Computed values

| Formula | Symmetry | Case | Method | Remark | Transverse orbital magnetoresistance Δρ/ρ (averaged over three axes, with field times mean free path at 100 T nm) [%] | Transverse orbital magnetoresistance Δρ/ρ (averaged over three axes, with field times mean free path at 1000 T nm) [%] | Longitudinal orbital magnetoresistance Δρ/ρ (averaged over three axes, with field times mean free path at 100 T nm) [%] | Longitudinal orbital magnetoresistance Δρ/ρ (averaged over three axes, with field times mean free path at 1000 T nm) [%] |
|---|---|---|---|---|---|---|---|---|
| HfPtAl | P-62m, No. 189 | structure optimized with r2SCAN | r²SCAN + SOC + Boltzmann transport with a constant mean free path | not checked against measurements | 1.2 | 34 | 0.62 | 14 |
| Ni2Si (dinickel silicide) | Pnma, No. 62 | r2SCAN-relaxed structure, b < a < c | PBEsol + Boltzmann transport with a constant mean free path | not checked against measurements | 0.98 | 23 | 0.64 | 13 |
| A15 Mo3Ga | - | structure optimized with r2SCAN | r²SCAN + Boltzmann transport with a constant mean free path | not checked against measurements | 1.5 | 33 | 0.24 | 2.9 |
| Ti3Ni4 | R-3, No. 148 | structure optimized with r2SCAN | LAK + Boltzmann transport with a constant mean free path | not checked against measurements | 3.0 | 64 | 1.8 | 33 |
| TaRuTe4 | Pmn21, No. 31 | relaxed using the r2SCAN functional, a the shortest axis and c the longest | LAK + Boltzmann transport with a constant mean free path | not checked against measurements; without dispersion, so weakly bound layers or chains may lie too far apart | 2.8 | 96 | 1.4 | 24 |
| Zr3O | R32 | r2SCAN structure | r²SCAN + SOC + Boltzmann transport with a constant mean free path | not checked against measurements | 4.3 | 97 | 1.9 | 28 |
| BaMgSi | P4/nmm, No. 129 | structure optimized with r2SCAN | r²SCAN + SOC + Boltzmann transport with a constant mean free path | not checked against measurements; its Fermi surface is small, so slight doping could change this greatly | 2.8 | 94 | 0.81 | 8.8 |
| Mg4Ir7As6 | Im-3m | r2SCAN structure | r²SCAN + Boltzmann transport with a constant mean free path | not checked against measurements | 4.3 | 57 | 2.4 | 27 |
| La2Ni3 | Cmce | r2SCAN structure, axes a < c < b | PBEsol + Boltzmann transport with a constant mean free path | not checked against measurements | 2.4 | 62 | 1.1 | 20 |
| ScZn12 | I4/mmm, No. 139 | structure optimized with r2SCAN | r²SCAN + Boltzmann transport with a constant mean free path | not checked against measurements | 3.0 | 73 | 1.9 | 32 |
| NaCl-type yttrium monoselenide | - | structure optimized with r2SCAN | PBEsol + Boltzmann transport with a constant mean free path | not checked against measurements; the lattice has imaginary phonons at 295 K in one or more functionals | 0.73 | 13 | 0.36 | 3.1 |
| K2SrIn7 | Cmcm, No. 63 | relaxed using the r2SCAN functional, a the shortest axis and c the longest | r²SCAN + Boltzmann transport with a constant mean free path | not checked against measurements | 3.7 | 53 | 1.7 | 16 |
| Ca5Ir | Pnma, No. 62 | DFT-r2SCAN optimised structure, c_0 < a_0 < b_0 | r²SCAN + SOC + Boltzmann transport with a constant mean free path | not checked against measurements | 7.9 | 130 | 3.8 | 36 |
| Ca4Rh3H12 | Im-3m, No. 229 | structure optimized with r2SCAN | r²SCAN + SOC + Boltzmann transport with a constant mean free path | not checked against measurements | 1.4 | 30 | 0.13 | 0.98 |
| skutterudite LaRu4Sb12 | - | structure optimized with r2SCAN | r²SCAN + SOC + Boltzmann transport with a constant mean free path | not checked against measurements | 2.1 | 66 | 1.4 | 27 |
| Ta3B2 | P4/mbm, No. 127 | structure optimized with r2SCAN | LAK + Boltzmann transport with a constant mean free path | not checked against measurements | 1.6 | 36 | 0.47 | 6.8 |
| CsCl-type TiRu | - | structure optimized with r2SCAN | r²SCAN + Boltzmann transport with a constant mean free path | not checked against measurements | 0.49 | 31 | 0.031 | 0.67 |
| InMo6Se8 Chevrel phase | - | structure optimized with r2SCAN | r²SCAN + SOC + Boltzmann transport with a constant mean free path | not checked against measurements | 1.5 | 51 | 1.2 | 40 |
| SrAu2Si2 | I4/mmm, No. 139 | structure optimized with r2SCAN | LAK + Boltzmann transport with a constant mean free path | not checked against measurements | 0.80 | 25 | 0.27 | 9.8 |
| RbAg5Se3 | P4/nbm | r2SCAN structure | LAK + Boltzmann transport with a constant mean free path | not checked against measurements; its Fermi surface is small, so slight doping could change this greatly | 3.7 | 180 | 0.58 | 8.7 |
| SrGa2H2 | P-3m1, No. 164 | structure optimized with r2SCAN | r²SCAN + Boltzmann transport with a constant mean free path | not checked against measurements; its Fermi surface is small, so slight doping could change this greatly | 3.3 | 170 | 0.91 | 24 |
| Nb3AsTe3 | P63/m | r2SCAN structure | LAK + Boltzmann transport with a constant mean free path | not checked against measurements | 4.0 | 110 | 1.9 | 37 |
| Hf2S | P63/mmc | r2SCAN structure | r²SCAN + SOC + Boltzmann transport with a constant mean free path | not checked against measurements | 0.43 | 22 | 0.088 | 3.8 |
| Re3P4 | C2/m, No. 12 | relaxed using the r2SCAN functional, b the shortest axis and a the longest | r²SCAN + SOC + Boltzmann transport with a constant mean free path | not checked against measurements | 0.87 | 29 | 0.58 | 20 |
| La3Ta2N6 | I4/mmm, No. 139 | structure optimized with r2SCAN | HSE06 + Boltzmann transport with a constant mean free path | not checked against measurements | 0.53 | 30 | 0.20 | 10 |
| Li2Pd | P6/mmm | r2SCAN structure | HSE06 + Boltzmann transport with a constant mean free path | not checked against measurements; the lattice has imaginary phonons at 295 K in one or more functionals | 0.34 | 16 | 0.14 | 6.6 |
| BaAl2Si2 | Cmcm, No. 63 | after r2SCAN structural relaxation, unit cell with a < c < b | LAK + Boltzmann transport with a constant mean free path | not checked against measurements | 3.4 | 100 | 1.2 | 13 |
| Hf5Pd9P7 | Amm2, No. 38 | after r2SCAN structural relaxation, unit cell with a < c < b | r²SCAN + Boltzmann transport with a constant mean free path | not checked against measurements | 3.2 | 72 | 1.2 | 25 |
| CaRu2P2 | I4/mmm, No. 139 | structure optimized with r2SCAN | r²SCAN + Boltzmann transport with a constant mean free path | not checked against measurements | 0.36 | 15 | 0.14 | 5.7 |
| rock-salt zirconium monocarbide | Fm-3m, No. 225 | structure optimized with r2SCAN | r²SCAN + SOC + Boltzmann transport with a constant mean free path | not checked against measurements | 1.6 | 73 | 0.15 | 2.8 |
| TaMo2B2 | P4/mbm, No. 127 | structure optimized with r2SCAN | r²SCAN + SOC + Boltzmann transport with a constant mean free path | not checked against measurements | 1.7 | 34 | 0.47 | 9.2 |
| Pd2B | Pnnm, No. 58 | DFT-r2SCAN optimised structure, c_0 < a_0 < b_0 | HSE06 + Boltzmann transport with a constant mean free path | not checked against measurements | 0.34 | 14 | 0.12 | 5.7 |